Crystal & Symmetry & Case & Method & Remark & Result \\
\hline
orthorhombic SrBr2·H2O & Pnma & hole transport & HSE06 with spin–orbit coupling & - & maximum PF/τ at room temperature 4.6 ×10¹⁰ W/(m K² s); maximum PF/τ at 600 K 10 ×10¹⁰ W/(m K² s); maximum PF/τ at 900 K 16 ×10¹⁰ W/(m K² s) \\
NdSF & P4/nmm & electrons & r2SCAN with spin–orbit coupling & - & maximum PF/τ at room temperature 3.1 ×10¹⁰ W/(m K² s); maximum PF/τ at 600 K 8.7 ×10¹⁰ W/(m K² s); maximum PF/τ at 900 K 16 ×10¹⁰ W/(m K² s) \\
monoclinic Ba3Si2As4 & C2/c & hole transport & HSE06 with spin–orbit coupling & - & maximum PF/τ at room temperature 13 ×10¹⁰ W/(m K² s); maximum PF/τ at 600 K 21 ×10¹⁰ W/(m K² s); maximum PF/τ at 900 K 25 ×10¹⁰ W/(m K² s) \\
orthorhombic YNbRh2Sb2 & Pmn21 & electrons in the conduction band & HSE06 with spin–orbit coupling & - & maximum PF/τ at room temperature 6.5 ×10¹⁰ W/(m K² s); maximum PF/τ at 600 K 23 ×10¹⁰ W/(m K² s); maximum PF/τ at 900 K 41 ×10¹⁰ W/(m K² s) \\
ThFe4P12 & Im-3 & holes & r2SCAN with spin–orbit coupling & The undoped crystal's own electrons and holes change the coefficient by 10 μV/K or more up to 10¹⁸ per cm³ at 900 K, and the second set's often at heavier doping and lower temperature too. Those values hang on the gap, and on giving electrons and holes the same relaxation time. r2SCAN usually makes a gap too narrow. HSE06 gives these bands a gap of 1.05 eV & peak relaxation-time-normalized power factor at room temperature with S at least 100 μV K⁻¹ in absolute value 2.2 ×10¹⁰ W/(m K² s); peak relaxation-time-normalized power factor at 600 K with S at least 100 μV K⁻¹ in absolute value 7.1 ×10¹⁰ W/(m K² s) \\
triclinic Fe3Al2Si3 & P-1 & hole transport & r2SCAN with spin–orbit coupling & The undoped crystal's own electrons and holes change the coefficient by 10 μV/K or more up to 10¹⁹ per cm³ at 600 K and up to 10²⁰ at 900 K, and the second set's often at heavier doping and lower temperature too. Those values hang on the gap, and on giving electrons and holes the same relaxation time. HSE06 gives these bands a gap of 1.00 eV & maximum PF/τ at room temperature 9.5 ×10¹⁰ W/(m K² s); maximum PF/τ at 600 K 20 ×10¹⁰ W/(m K² s); maximum PF/τ at 900 K 26 ×10¹⁰ W/(m K² s) \\
Y2GeTaN5 & Cmc21 & electrons & r2SCAN with spin–orbit coupling & The undoped crystal's own electrons and holes change the coefficient by 10 μV/K or more up to 10¹⁹ per cm³ at 900 K, and the second set's often at heavier doping and lower temperature too. Those values hang on the gap, and on giving electrons and holes the same relaxation time. r2SCAN usually makes a gap too narrow. HSE06 gives these bands a gap of 1.14 eV & maximum PF/τ at room temperature 3.8 ×10¹⁰ W/(m K² s); maximum PF/τ at 600 K 11 ×10¹⁰ W/(m K² s); maximum PF/τ at 900 K 20 ×10¹⁰ W/(m K² s) \\
rhombohedral NdZnPO & R-3m & hole transport & DFT-HSE06 & - & maximum PF/τ at room temperature 11 ×10¹⁰ W/(m K² s); maximum PF/τ at 600 K 22 ×10¹⁰ W/(m K² s); maximum PF/τ at 900 K 31 ×10¹⁰ W/(m K² s) \\
elpasolite Cs2KBiF6 & - & hole transport & r2SCAN with spin–orbit coupling & - & maximum PF/τ at room temperature 14 ×10¹⁰ W/(m K² s); maximum PF/τ at 600 K 13 ×10¹⁰ W/(m K² s); maximum PF/τ at 900 K 11 ×10¹⁰ W/(m K² s) \\
B1 holmium phosphide & - & hole transport & DFT-HSE06 & - & maximum PF/τ at room temperature 2.3 ×10¹⁰ W/(m K² s); maximum PF/τ at 600 K 7.2 ×10¹⁰ W/(m K² s); maximum PF/τ at 900 K 13 ×10¹⁰ W/(m K² s) \\
orthorhombic strontium yttrium oxide & Pnma & hole transport & HSE06 with spin–orbit coupling & - & maximum PF/τ at room temperature 8.3 ×10¹⁰ W/(m K² s); maximum PF/τ at 600 K 15 ×10¹⁰ W/(m K² s); maximum PF/τ at 900 K 19 ×10¹⁰ W/(m K² s) \\
Nd2Ti2O5S2 & I4/mmm & holes & r2SCAN with spin–orbit coupling & The undoped crystal's own electrons and holes change the coefficient by 10 μV/K or more up to 10¹⁸ per cm³ at 900 K, and the second set's often at heavier doping and lower temperature too. Those values hang on the gap, and on giving electrons and holes the same relaxation time. r2SCAN usually makes a gap too narrow. In the DFT code and without spin-orbit coupling, HSE06 gives these bands a gap of 2.02 eV & maximum PF/τ at room temperature 4.5 ×10¹⁰ W/(m K² s); maximum PF/τ at 600 K 16 ×10¹⁰ W/(m K² s); maximum PF/τ at 900 K 34 ×10¹⁰ W/(m K² s) \\
Bi4Ti3O12 & Aea2 & holes & r2SCAN with spin–orbit coupling & The holes are so heavy that they may hop rather than move in bands, which the calculation assumes & maximum PF/τ at room temperature 13 ×10¹⁰ W/(m K² s); maximum PF/τ at 600 K 16 ×10¹⁰ W/(m K² s); maximum PF/τ at 900 K 17 ×10¹⁰ W/(m K² s) \\
ilmenite-type magnesium metasilicate & - & hole transport & HSE06 with spin–orbit coupling & - & maximum PF/τ at room temperature 28 ×10¹⁰ W/(m K² s); maximum PF/τ at 600 K 44 ×10¹⁰ W/(m K² s); maximum PF/τ at 900 K 47 ×10¹⁰ W/(m K² s) \\
tetragonal Cs2HgF4 & I4/mmm & hole transport & r2SCAN with spin–orbit coupling & - & maximum PF/τ at room temperature 22 ×10¹⁰ W/(m K² s); maximum PF/τ at 600 K 49 ×10¹⁰ W/(m K² s); maximum PF/τ at 900 K 65 ×10¹⁰ W/(m K² s) \\
monoclinic Sr2MgTeO6 & C2/m & electrons in the conduction band & HSE06 with spin–orbit coupling & - & maximum PF/τ at room temperature 2.7 ×10¹⁰ W/(m K² s); maximum PF/τ at 600 K 7.4 ×10¹⁰ W/(m K² s); maximum PF/τ at 900 K 13 ×10¹⁰ W/(m K² s) \\
alpha-mercurous molybdate & - & hole transport & HSE06 with spin–orbit coupling & - & peak relaxation-time-normalized power factor at room temperature with S at least 100 μV K⁻¹ in absolute value 11 ×10¹⁰ W/(m K² s) \\
HfGe2F8 & C2/m & electrons & r2SCAN with spin–orbit coupling & - & maximum PF/τ at room temperature 19 ×10¹⁰ W/(m K² s); maximum PF/τ at 600 K 33 ×10¹⁰ W/(m K² s); maximum PF/τ at 900 K 38 ×10¹⁰ W/(m K² s) \\
monoclinic SrCa3Hf4O12 & Pm & hole transport & r2SCAN with spin–orbit coupling & - & maximum PF/τ at room temperature 11 ×10¹⁰ W/(m K² s); maximum PF/τ at 600 K 20 ×10¹⁰ W/(m K² s); maximum PF/τ at 900 K 24 ×10¹⁰ W/(m K² s) \\
monoclinic ordered Sn0.5Ge0.5Te & Pm & hole transport & HSE06 with spin–orbit coupling & - & maximum PF/τ at room temperature 16 ×10¹⁰ W/(m K² s); maximum PF/τ at 600 K 50 ×10¹⁰ W/(m K² s); maximum PF/τ at 900 K 85 ×10¹⁰ W/(m K² s) \\
rhombohedral Ba3V2S8 & R-3m & hole transport & r2SCAN with spin–orbit coupling & - & peak relaxation-time-normalized power factor at room temperature with S at least 100 μV K⁻¹ in absolute value 13 ×10¹⁰ W/(m K² s) \\
orthorhombic Sr2Sn & Pnma & electrons in the conduction band & r2SCAN with spin–orbit coupling & The undoped crystal's own electrons and holes change the coefficient by 10 μV/K or more up to 10¹⁸ per cm³ at 600 K and up to 10¹⁹ at 900 K, and the second set's often at heavier doping and lower temperature too. Those values hang on the gap, and on giving electrons and holes the same relaxation time. r2SCAN usually makes a gap too narrow. HSE06 gives these bands a gap of 0.57 eV & maximum PF/τ at room temperature 8.2 ×10¹⁰ W/(m K² s); maximum PF/τ at 600 K 23 ×10¹⁰ W/(m K² s); maximum PF/τ at 900 K 40 ×10¹⁰ W/(m K² s) \\
ZrTi2Ni4As4 & Pm & holes & HSE06 with spin–orbit coupling & - & maximum PF/τ at room temperature 1.3 ×10¹⁰ W/(m K² s); maximum PF/τ at 600 K 3.1 ×10¹⁰ W/(m K² s); maximum PF/τ at 900 K 3.0 ×10¹⁰ W/(m K² s) \\
tetragonal BaAu2Te2 & I41/amd & electrons in the conduction band & r2SCAN with spin–orbit coupling & - & maximum PF/τ at room temperature 6.3 ×10¹⁰ W/(m K² s); maximum PF/τ at 600 K 17 ×10¹⁰ W/(m K² s); maximum PF/τ at 900 K 30 ×10¹⁰ W/(m K² s) \\
monoclinic AgAs2 & P21/c & hole transport & HSE06 with spin–orbit coupling & - & maximum PF/τ at room temperature 20 ×10¹⁰ W/(m K² s); maximum PF/τ at 600 K 51 ×10¹⁰ W/(m K² s); maximum PF/τ at 900 K 71 ×10¹⁰ W/(m K² s) \\
hexagonal TbIr3B2 & P6/mmm & electrons in the conduction band & DFT-HSE06 & - & maximum PF/τ at room temperature 1.3 ×10¹⁰ W/(m K² s); maximum PF/τ at 600 K 4.2 ×10¹⁰ W/(m K² s); maximum PF/τ at 900 K 8.8 ×10¹⁰ W/(m K² s) \\
monoclinic AgInTeS & Cc & hole transport & HSE06 with spin–orbit coupling & - & maximum PF/τ at room temperature 7.5 ×10¹⁰ W/(m K² s); maximum PF/τ at 600 K 22 ×10¹⁰ W/(m K² s); maximum PF/τ at 900 K 34 ×10¹⁰ W/(m K² s) \\
Mg2TeSe & Cm & holes & r2SCAN with spin–orbit coupling & - & maximum PF/τ at room temperature 15 ×10¹⁰ W/(m K² s); maximum PF/τ at 600 K 22 ×10¹⁰ W/(m K² s); maximum PF/τ at 900 K 28 ×10¹⁰ W/(m K² s) \\
tetragonal lithium monosilicide & I41/a & hole transport & r2SCAN with spin–orbit coupling & The undoped crystal's own electrons and holes change the coefficient by 10 μV/K or more up to 10¹⁹ per cm³ at 300 K, up to 10²⁰ at 600 K and up to 10²⁰ at 900 K, and the second set's often at heavier doping and lower temperature too. Those values, of which some even have their sign reversed, hang on the gap, and on giving electrons and holes the same relaxation time. r2SCAN usually makes a gap too narrow. HSE06 gives these bands a gap of 0.23 eV & maximum PF/τ at room temperature 9.2 ×10¹⁰ W/(m K² s); maximum PF/τ at 600 K 27 ×10¹⁰ W/(m K² s); maximum PF/τ at 900 K 51 ×10¹⁰ W/(m K² s) \\
monoclinic palladium diphosphide & C2/c & electrons in the conduction band & HSE06 with spin–orbit coupling & - & peak relaxation-time-normalized power factor at room temperature with S at least 100 μV K⁻¹ in absolute value 8.9 ×10¹⁰ W/(m K² s); peak relaxation-time-normalized power factor at 600 K with S at least 100 μV K⁻¹ in absolute value 42 ×10¹⁰ W/(m K² s) \\
GaAl3O6 & P-1 & electrons & r2SCAN with spin–orbit coupling & - & maximum PF/τ at room temperature 2.5 ×10¹⁰ W/(m K² s); maximum PF/τ at 600 K 7.0 ×10¹⁰ W/(m K² s); maximum PF/τ at 900 K 13 ×10¹⁰ W/(m K² s) \\
MgZnSe2 & P3m1 & electrons & r2SCAN with spin–orbit coupling & - & maximum PF/τ at room temperature 1.7 ×10¹⁰ W/(m K² s); maximum PF/τ at 600 K 13 ×10¹⁰ W/(m K² s); maximum PF/τ at 900 K 34 ×10¹⁰ W/(m K² s) \\